Simulation summary

copper chromite (CuCr₂O₄) (I4₁/amd, No. 141), gap: HSE06, wavelength: 233, period: 94, width: 28, height: 141; Meep, on r2SCAN+U with the gap of HSE06; WGP ER (λ = 233 nm): 9.0 dB; WGP transmittance at 233 nm: 73 %